Task: estimate the PET-OMAD-S (machine-learned potential) result for tetragonal AgAl (P4/mmm).
Answer: alloy formation energy referenced to the Fm-3m phases of aluminum and silver -60.28 meV/atom